Simulation summary

## underdense amorphous InGaZnO4 of density 5.53 g/cm³, O atom (bonded to 1 In and 3 Zn; 3.35 Å from the defect) at an O vacancy holding two H (charge +2; as one H on metal and a hydroxyl; the missing O was bonded to 2 In and 1 Zn; nearest metals In at 2.1 Å, In at 2.1 Å, Zn at 2.6 Å, Zn at 3.6 Å and Zn at 3.6 Å)
HSE06 on r²SCAN geometries results
remark: such values missed their lab check; a learned potential made the glass; the sign means little, as η is near 1
electric quadrupole coupling constant C_Q of the O-17 nucleus: 2.90 MHz